Calculated properties

Gd<sub>2</sub>SnS<sub>5</sub> (Pbam, No. 55), evaluated at temperature T = 600 K / r2SCAN meta-GGA / lattice thermal conductivity within one 100 nm grain (a): 1.1 W/(m K) / lattice thermal conductivity within one 100 nm grain (b): 1.4 W/(m K) / lattice thermal conductivity within one 100 nm grain (c): 1.9 W/(m K)
CaHfO<sub>3</sub> (R-3, No. 148), evaluated at temperature T = 300 K / r2SCAN meta-GGA / lattice thermal conductivity within one 100 nm grain (a): 6.1 W/(m K) / lattice thermal conductivity within one 100 nm grain (b): 6.1 W/(m K) / lattice thermal conductivity within one 100 nm grain (c): 4.2 W/(m K)
BaYCuTe3 (Cmcm), at 600 K / r2SCAN+rVV10 / lattice thermal conductivity within one 100 nm grain (a): 1.1 W/(m K) / lattice thermal conductivity within one 100 nm grain (b): 0.44 W/(m K) / lattice thermal conductivity within one 100 nm grain (c): 0.67 W/(m K)
MgCrO<sub>4</sub> (C2/m, No. 12), evaluated at temperature T = 300 K / r2SCAN meta-GGA / lattice thermal conductivity within one 100 nm grain (a): 1.6 W/(m K) / lattice thermal conductivity within one 100 nm grain (b): 1.4 W/(m K) / lattice thermal conductivity within one 100 nm grain (c): 1.7 W/(m K)
KIn(SeO<sub>3</sub>)<sub>2</sub> (Pnma, No. 62), evaluated at temperature T = 300 K / r2SCAN meta-GGA / lattice thermal conductivity within one 100 nm grain (a): 1.0 W/(m K) / lattice thermal conductivity within one 100 nm grain (b): 2.2 W/(m K) / lattice thermal conductivity within one 100 nm grain (c): 0.97 W/(m K)
Sc<sub>5</sub>Ge<sub>4</sub> (Pnma, No. 62), evaluated at temperature T = 600 K / r2SCAN meta-GGA (remark: metallic, and in good metals electrons carry most of the heat; by PBEsol, their part is 4.6 W/(m K) at 300 K; the lattice part leaves out scattering by electrons, so may be too high) / lattice thermal conductivity within one 100 nm grain (a): 1.3 W/(m K) / lattice thermal conductivity within one 100 nm grain (b): 1.3 W/(m K) / lattice thermal conductivity within one 100 nm grain (c): 1.2 W/(m K)
NiSi3P4 (I-42m), at 600 K / r2SCAN meta-GGA / lattice thermal conductivity within one 100 nm grain (a): 11 W/(m K) / lattice thermal conductivity within one 100 nm grain (b): 11 W/(m K) / lattice thermal conductivity within one 100 nm grain (c): 8.5 W/(m K)
TiSnO<sub>4</sub> (Cm, No. 8), evaluated at temperature T = 600 K / r2SCAN meta-GGA / lattice thermal conductivity within one 100 nm grain (a): 3.4 W/(m K) / lattice thermal conductivity within one 100 nm grain (b): 4.0 W/(m K) / lattice thermal conductivity within one 100 nm grain (c): 3.1 W/(m K)